Calculated properties

Within r²SCAN, Al₅Au₃ in Pmmm is found to have a crystal density of 9.298 g/cm3, a nearest-neighbor distance averaged over all atoms of 2.757 angstrom, a cell length a of 3.902 angstrom, a lattice constant b of 4.051 angstrom, a c-axis length of 8.200 angstrom and a mean distance d_avg of the 12 nearest atoms from the Au site of 2.856 angstrom.

Ni7Ag in Fmm2 was studied in GGA-PBEsol, where its crystal density equals 9.613 g/cm3, its nearest-neighbor distance averaged over all atoms equals 2.460 angstrom, its cell length a equals 5.009 angstrom, its lattice constant b equals 8.211 angstrom, its c-axis length equals 8.715 angstrom and its mean distance d_avg of the 12 nearest atoms from the Ni site equals 2.510 angstrom.

Within r²SCAN, C₄MoSiW₂ in P3m1 (P3m1 order with 10% unlike pairs) is found to have a crystal density of 9.298 g/cm3, a nearest-neighbor distance averaged over all atoms of 1.965 angstrom, a cell length a of 3.116 angstrom and a c-axis length of 22.93 angstrom.

Ga3SbN2As2 in Pm was studied in r²SCAN, where its crystal density equals 5.476 g/cm3, its nearest-neighbor distance averaged over all atoms equals 2.087 angstrom, its cell length a equals 4.594 angstrom, its lattice constant b equals 3.603 angstrom, its c-axis length equals 9.332 angstrom and its conventional unit-cell parameter β equals 92.63 deg.

Ag₂InS₂Se in Cc was studied in r²SCAN, where its crystal density equals 5.256 g/cm3, its nearest-neighbor distance averaged over all atoms equals 2.493 angstrom, its cell length a equals 7.190 angstrom, its lattice constant b equals 12.53 angstrom, its c-axis length equals 7.101 angstrom and its conventional unit-cell parameter β equals 110.6 deg.

RePt2SSe5 in P3m1 was studied in rVV10, where its crystal density equals 8.639 g/cm3, its nearest-neighbor distance averaged over all atoms equals 2.541 angstrom, its cell length a equals 3.714 angstrom, its c-axis length equals 16.14 angstrom and its mean distance d_avg of the 6 nearest atoms from the Re site equals 2.586 angstrom.

FeMg₅S₆ in C2/m was studied in r²SCAN, where its crystal density equals 2.969 g/cm3, its nearest-neighbor distance averaged over all atoms equals 2.564 angstrom, its cell length a equals 6.327 angstrom, its lattice constant b equals 10.96 angstrom, its c-axis length equals 6.327 angstrom and its conventional unit-cell parameter β equals 109.5 deg.

Within r²SCAN, Hf₆PdSn in P3 is found to have a crystal density of 13.03 g/cm3, a nearest-neighbor distance averaged over all atoms of 2.808 angstrom, a cell length a of 7.767 angstrom, a c-axis length of 9.481 angstrom and a mean radius of the first coordination shell around the hafnium site of 3.154 angstrom.

ordered HgAl₁.₅Ga₀.₅Te₄ in C2 was studied in r²SCAN, where its crystal density equals 5.663 g/cm3, its nearest-neighbor distance averaged over all atoms equals 2.667 angstrom, its cell length a equals 8.802 angstrom, its lattice constant b equals 11.90 angstrom, its c-axis length equals 8.807 angstrom and its conventional unit-cell parameter β equals 90.01 deg.

AsCdK₄P in R3m was studied in r²SCAN, where its crystal density equals 2.386 g/cm3, its nearest-neighbor distance averaged over all atoms equals 2.949 angstrom, its cell length a equals 5.734 angstrom, its c-axis length equals 27.47 angstrom and its mean distance d_avg of the 2 nearest atoms from the Cd site equals 2.442 angstrom.

Within r²SCAN, Co₃Ge₄Pd in C2/m is found to have a crystal density of 8.700 g/cm3, a nearest-neighbor distance averaged over all atoms of 2.408 angstrom, a cell length a of 11.67 angstrom, a lattice constant b of 3.804 angstrom, a c-axis length of 5.044 angstrom and a conventional unit-cell parameter β of 102.1 deg.

Within r²SCAN, F₁₄In₂SbSc₃ in Imm2 is found to have a crystal density of 4.113 g/cm3, a nearest-neighbor distance averaged over all atoms of 2.158 angstrom, a cell length a of 6.686 angstrom, a lattice constant b of 8.307 angstrom, a c-axis length of 10.94 angstrom and a mean distance d_avg of the 7 nearest atoms from the Sb site of 2.228 angstrom.

Within r²SCAN, cubic CaNbO₃ is found to have a crystal density of 4.706 g/cm3, a nearest-neighbor distance averaged over all atoms of 2.164 angstrom, a cell length a of 3.997 angstrom and a mean distance d_avg of the 6 nearest atoms from the Nb site of 1.999 angstrom.

FePd2PtNi4 in Pm was studied in r²SCAN, where its crystal density equals 11.52 g/cm3, its nearest-neighbor distance averaged over all atoms equals 2.546 angstrom, its cell length a equals 5.193 angstrom, its lattice constant b equals 7.478 angstrom, its c-axis length equals 8.098 angstrom and its conventional unit-cell parameter β equals 106.2 deg.

CrN₄Ru₂Ta in R3m was studied in r²SCAN, where its crystal density equals 10.08 g/cm3, its nearest-neighbor distance averaged over all atoms equals 2.093 angstrom, its cell length a equals 3.168 angstrom, its c-axis length equals 27.92 angstrom and its mean distance d_avg of the 6 nearest atoms from the Ru site equals 2.177 angstrom.

Within r²SCAN, Au₅Fe₂Si in Pbam (remark: not the ground state) is found to have a crystal density of 14.49 g/cm3, a nearest-neighbor distance averaged over all atoms of 2.617 angstrom, a cell length a of 5.701 angstrom, a lattice constant b of 10.76 angstrom, a c-axis length of 4.204 angstrom and a mean radius of the first coordination shell around the gold site of 2.878 angstrom.